Simulation summary

NbWSe₄ (space group Cm), on the lattice of NbWS4 by LAK => calculated electronic band gap 0.00 eV
Ba₃Ti₂O₇ (space group Imm2), -3% biaxial strain in the (010) plane, other dimensions held by r2SCAN meta-GGA => calculated electronic band gap 2.45 eV
NbSn₂Te₃SSe₂ (space group Cm) by optB86b-vdW => calculated electronic band gap 0.00 eV
C26H16O2 (space group P2/c) by HLE16 => calculated electronic band gap 2.76 eV
L12 TaCo3 (space group Pm-3m), +1.5% uniaxial strain along [111] by vdW-DF2 => calculated electronic band gap 0.00 eV
BaNi2Si (space group P63/mmc) by HISS => calculated electronic band gap 0.00 eV
Ca2LaRuO6 (space group P-1) by M05-2X => calculated electronic band gap 5.86 eV
Li2BaGeSTeSe2 (space group Cm), on the lattice of Li2BaSiSTeSe2 by AM05 => calculated electronic band gap 1.01 eV